Simulation summary

With SCAN, we obtain for rhombohedral ordered Sc0.5Al0.5N in R-3m (remark: doubtful: it includes the strain energy of another functional's geometry) a formation enthalpy of -1.79 eV/atom.

Calculations on a neutral Al-on-P antisite in AlPO4 in I-4 (under -1.5% of biaxial strain in the (001) plane, 48-atom cell) with GGA-PBEsol yield an average nearest-neighbor outward relaxation at the defect site of 0.174 Å and a max. displacement of host atoms of 0.293 Å.

Calculations on tetragonal MnFeNi2 in P4mm with GGA-PBE yield a formation enthalpy of 0.04 eV/atom.

With r²SCAN+rVV10, we obtain for a nanosheet of monoclinic SnSSe in Cm (1 layer) (remark: doubtful) an ionization potential of 6.38 eV.